Computed values

formula; theory; maximum phonon frequency at Γ with the non-analytical term correction [cm^-1]; ωLO(Γ) [cm^-1]
rock salt LiI; DFT (LDA); 292; 292